DFT results

compound & space group & system & functional & remark & result \\
\hline
Ca2IrRhGe4 & Amm2 & Al substituting for Ge (next to 1 Ge, 2 Ir and 1 Rh), 1 in 16 & r2SCAN meta-GGA & - & ΔE_sub -0.48 eV \\
SrAlVO5 & C2/c & neutral strontium vacancy, 32-atom host supercell & r²SCAN+rVV10 & - & total magnetization of the cell 2 μ_B; largest single-site spin moment (m_max) 0.744 μ_B \\
LaPt3Sn & P4mm & neutral lanthanum interstitial, 30-atom host supercell & r2SCAN meta-GGA & - & DOS near E_F (about ±0.4 eV) 0.452 states/eV per atom \\
Co10CuNi & Cm & - & DFT (PBEsol) & doubtful: it relaxed to a cell whose proportions differ from the given one's by over 8% & average volume per atom 10.4 A^3/atom \\
Ni3V2O8 & Cmce & Fe substituting for Ni (site 2 of 2), 1 in 6 & HSE06 hybrid DFT & - & theoretical energy gap between occupied and unoccupied states 1.970 eV; total magnetization of the cell 14 μ_B; largest single-site spin moment (m_max) 3.548 μ_B \\
Ti6Bi2P & - & (10-10) thin film, ≈12-Å-thick layer with the outermost Ti substituted by Sc, indices in the ordered crystal's lattice basis & r2SCAN meta-GGA & - & net spin moment 0.23 μB/atom \\
V2Mo3 & R-3m & (10-11) surface, 7.2 Å film & r2SCAN meta-GGA & - & γ_surf 3.35 J m⁻² \\
MoFeRhNi & I-4m2 & (100) surface, 7.3 Å film & r2SCAN meta-GGA & doubtful & net spin moment 0.59 μB/atom \\
In2CrAlO6 & R3 & - & DFT (PBEsol) & - & theoretical energy gap 0.68 eV \\
TiAgCuAl9 & P4mm & aluminum-site gallium (next to 8 Al, 2 Cu and 2 Ti), site fraction 1/36 & r2SCAN meta-GGA & - & DOS near E_F (about ±0.4 eV) 0.385 states/eV per atom \\
tungsten digermanide (WGe2) & Cmcm & - & DFT (PBEsol) & - & formation energy from the elements 0.18 eV per atom \\
Mg4AlSn & P4/mmm & Zn substituting for Al, 1 in 4 & DFT (PBEsol) & - & ΔE_sub -0.21 eV \\
MgSc2Pt2 & P4/mbm & (100)-oriented surface, film thickness 14.9 Å & r2SCAN meta-GGA & - & work function Φ 3.51 eV \\
Cd3HgS3Se & Amm2 & neutral Cd-on-Hg antisite, 32-atom cell, from the pure elements & MS0 & doubtful: it includes the strain energy of another functional's geometry & formation energy E_f -1.05 eV \\
VW3Cr4 & P4/mmm & Fe substituting for V, 1 in 4 & DFT (PBEsol) & - & DOS near E_F (about ±0.4 eV) 0.663 states/eV per atom; DOS spin polarization near E_F 10.21 %; total magnetization of the cell 1.551 μ_B; largest single-site spin moment (m_max) 1.551 μ_B \\
Pt3GeBi5 & - & (10-10) thin film, ≈11-Å-thick layer with the outermost Bi substituted by Sb, indices in the ordered crystal's lattice basis & r2SCAN meta-GGA & - & theoretical energy gap 0.00 eV \\
Pt7Ni2 & - & (11-20) thin film, thickness ≈ 7 Å, indexed as {211} in the underlying cubic cell, Au substituted for the outermost Pt & HSE06 hybrid DFT & - & theoretical energy gap 0.00 eV \\
CuAgSb2 & Pm & - & HSE06 hybrid DFT & doubtful: it includes the strain energy of another functional's geometry & enthalpy of mixing ΔH_mix from the Cmcm end members AgSb and CuSb 27.56 meV atom⁻¹ \\
HfZrSi2C4 & P3m1 & - & DFT-LDA & - & theoretical energy gap 0.79 eV \\
Ca2Ir4Ga3Sn & P-4m2 & neutral calcium-on-gallium antisite defect (4-fold site), 30-atom host supercell & AM05 & - & DOS near E_F (about ±0.4 eV) 0.401 states/eV per atom \\
CaCrP2O7 & P-1 & - & r2SCAN meta-GGA & not the ground state & largest single-site spin moment (m_max) 3.281 μ_B \\
ordered Hg0.5Zn0.5S & Pm & neutral sulfur vacancy (site 6 of 6), 24-atom simulation cell, with respect to the elemental phases & r2SCAN meta-GGA & doubtful & formation energy E_f 1.90 eV \\
La3N2S & P-3m1 & neutral carbon at an interstitial site, 24-atom simulation cell, with respect to the elemental phases & r2SCAN meta-GGA & - & formation energy E_f 0.84 eV \\
NbW3 & Fm-3m & neutral tungsten vacancy (next to 4 Nb and 4 W), W-rich limit, 32-atom supercell & PET-OMat-S (machine-learned potential) & - & formation energy E_f 3.49 eV \\
Al4Nb3C6 & R-3m & Mn substituting for Nb (site 2 of 2), 1 in 12 & DFT (PBEsol) & - & DOS near E_F (about ±0.4 eV) 0.262 states/eV per atom; DOS spin polarization near E_F 2.09 %; total magnetization of the cell 2.599 μ_B; largest single-site spin moment (m_max) 2.480 μ_B \\
Ta2Ge & I4/mcm & (101) surface, 6.0 Å film & HISS & - & work function Φ 4.00 eV \\
SnZrBr6 & R-3 & - & PET-OMat-S (machine-learned potential) & - & compression modulus 11 GPa \\
Hf3RhCu2 & P4/mmm & (101) surface, 9.2 Å film & DFT (PBEsol) & - & work function Φ 3.96 eV \\
V2Sn & I4/mmm & (110)-oriented surface, film thickness 11.4 Å & SCAN+rVV10 & - & work function Φ 4.64 eV \\
ordered Mg0.875Zn0.125O & Cm & - & HSE06 hybrid DFT & - & lattice constant a 21.09 Å; b-axis lattice constant 3.280 Å; c lattice constant 5.674 Å \\
MgCd4Se2Te3 & R3m & (11-20) surface, 4.5 Å film & HSE06 hybrid DFT & - & mean nearest-neighbour (NN) spacing 2.661 Å; vertical distance between the film's topmost and bottommost nuclei 2.958 Å; shortest interatomic distance 2.575 Å \\
In2SnSe & I-42d & (110)-oriented surface, film thickness 4.5 Å & HSE06 hybrid DFT & - & EA 3.49 eV \\